| Crystal | Case | Theory | Remark | Initial-state chemical shift of the O 1s binding energy from its mean in the defect-free film [eV] | Initial-state O 1s core-level shift (CLS) from the same atom's binding energy in the pristine structure [eV] |
|---|---|---|---|---|---|
| amorphous indium-zinc oxide (5:1 In:Zn) | O atom (bonded to 3 In; 3.74 Å from the defect) at interstitial H (charge +1; as a hydroxyl; nearest metals Zn at 2.4 Å, In at 2.7 Å, In at 2.8 Å, In at 3.0 Å and In at 3.5 Å) | DFT (r2SCAN) | not checked against measurements; a learned potential made the glass; without the cell's charged background, about 0.2 eV higher per unit of positive charge; with the core hole its sign may differ | 0.01 | -0.03 |
| amorphous indium-gallium oxide (1:5 In:Ga) | O atom (bonded to 1 In and 2 Ga; 3.67 Å from the defect) at interstitial H (charge +1; as a hydroxyl; nearest metals Ga at 2.3 Å, Ga at 2.5 Å, Ga at 2.6 Å, Ga at 2.7 Å and Ga at 2.9 Å) | DFT (r2SCAN) | not checked against measurements; a learned potential made the glass; without the cell's charged background, about 0.2 eV higher per unit of positive charge; with the core hole its sign may differ | -0.57 | 0.17 |
| amorphous In-Ga-Zn-O (In:Ga:Zn = 4:1:1) | O atom (bonded to 3 In and 1 Zn; 3.54 Å from the defect) at interstitial H (charge +1; as a hydroxyl; nearest metals In at 2.6 Å, In at 2.7 Å, In at 2.7 Å, In at 3.0 Å and In at 3.1 Å) | DFT (r2SCAN) | not checked against measurements; a learned potential made the glass; without the cell's charged background, about 0.2 eV higher per unit of positive charge; with the core hole its sign may differ | 0.00 | 0.21 |
| amorphous In-Ga-Zn oxide (In:Ga:Zn = 1:4:1) | O atom (bonded to 1 Ga and 2 Zn; 3.62 Å from the defect) at interstitial H (charge -1; as H on metal; nearest metals In at 1.8 Å, Ga at 2.2 Å, Ga at 2.5 Å, Ga at 2.7 Å and In at 2.8 Å) | DFT (r2SCAN) | not checked against measurements; a learned potential made the glass; usually not the lowest form at this charge; includes a lasting rearrangement of the glass; without the cell's charged background, about 0.2 eV higher per unit of positive charge; with the core hole its sign may differ | -0.30 | 0.33 |
| amorphous In-Ga oxide (In:Ga = 1:1) | O atom (bonded to 3 In; 3.36 Å from the defect) at an O vacancy (charge +2; the missing O was bonded to 1 In and 2 Ga; nearest metals In at 2.4 Å, Ga at 2.9 Å, In at 3.3 Å, Ga at 3.4 Å and Ga at 3.5 Å) | DFT (r2SCAN) | not checked against measurements; a learned potential made the glass; includes a lasting rearrangement of the glass; without the cell's charged background, about 0.2 eV higher per unit of positive charge; with the core hole its sign may differ | 0.02 | 0.09 |
| amorphous In-Ga-Zn oxide (In:Ga:Zn = 2:3:1) | O atom (bonded to 1 Ga and 2 Zn; 1.49 Å from the defect) at interstitial H (charge -1; as a hydroxyl; nearest metals Ga at 2.1 Å, Ga at 2.3 Å, In at 2.4 Å, Zn at 2.7 Å and Zn at 3.2 Å) | DFT (r2SCAN) | not checked against measurements; a learned potential made the glass; the structure isn't a minimum in HSE06; metals trap two of the electrons, and in HSE06 such forms are almost never as stable as charge +1; without the cell's charged background, about 0.2 eV higher per unit of positive charge; with the core hole its sign may differ | -0.58 | 0.24 |
| amorphous indium-gallium oxide (1:2 In:Ga) | O atom (bonded to 1 In and 2 Ga; 2.87 Å from the defect) at an O vacancy with one H 3.6 Å away (charge -1; as H on metal; the missing O was bonded to 1 In and 2 Ga; the metals nearest to the vacant site are In at 1.5 Å, Ga at 1.7 Å, In at 2.5 Å, Ga at 3.0 Å and Ga at 3.3 Å) | DFT (r2SCAN) | not checked against measurements; a learned potential made the glass; metals trap two of the electrons, and in HSE06 such forms are almost never as stable as charge +1; without the cell's charged background, about 0.2 eV higher per unit of positive charge; with the core hole its sign may differ | -0.52 | 0.04 |
| a-InGaZnO4 obtained at a quenching rate of 270 K ps⁻¹ | O atom (bonded to 2 In and 1 Ga; 3.31 Å from the defect) at two interstitial H from a split H2 (charge 0; as one H on metal and a hydroxyl; the metals nearest to either H are Zn at 1.7 Å, In at 2.1 Å, Zn at 2.5 Å, Zn at 2.5 Å and In at 2.7 Å) | DFT (r2SCAN) | not checked against measurements; a learned potential made the glass; with the core hole its sign may differ | -0.61 | -0.08 |
| amorphous gallium-zinc oxide (5:1 Ga:Zn) | O atom (neighbours Ga at 1.82 Å (which has 4 O), Ga at 1.94 Å (4 O), Ga at 1.94 Å (5 O); H at 2.29 Å; 2.29 Å from the defect) at an O vacancy with one H 2.2 Å away (charge -1; as H on metal; the missing O was bonded to 2 Ga and 1 Zn; the metals nearest to the vacant site are Ga at 1.4 Å, Ga at 1.6 Å, Zn at 2.4 Å, Ga at 2.7 Å and Zn at 3.1 Å) | DFT (r2SCAN) | not checked against measurements; a learned potential made the glass; metals trap two of the electrons; without the cell's charged background, about 0.2 eV higher per unit of positive charge; with the core hole its sign may differ | -0.57 | -0.50 |